We ran LDA on hexagonal Gd₂O₃ (+2.4% strain applied along the [0001] axis) and found that its magnetization M is 2.80 μB/atom.
When Fe₆GaSn (#187) (pressure: 2.5 GPa) is calculated with PBEsol, the magnetization M is 1.64 μB/atom.